Simulation summary

r2SCAN+rVV10 predicts that tetrakis(dimethylamido)hafnium adsorbed on clean tetragonal W2N(001) with a β-Mo2N-type structure (1.46 nm² cell) (remark: the slab has a lower form) has a shortest distance from the molecule's N to the surface's W of 2.17 Å, a shortest distance from the molecule's Hf to the surface's W of 3.19 Å, an elongation of the molecule's most stretched Hf-N bond on adsorption of 14 % and a net Bader charge of the adsorbed molecule of -0.41 e. transition-state theory on rev-vdW-DF2//r2SCAN+rVV10 gives the reaction [C5HF6O2]* + Mo(CO)6 → [C5HF6O2]Mo(CO)5* + CO at a full inhibitor layer of hexafluoroacetylacetone (enol) (bound by Hhfac → C5HO2F6* + ½ H2; 2.8 per nm²) on clean TiN (100) facet (1.78 nm² cell, gas at 10 Pa) (remark: not checked against measurements; from a constrained structure, not a true saddle; with estimated vibrations) a log10 of the reaction probability per collision (250 °C) of -54.0.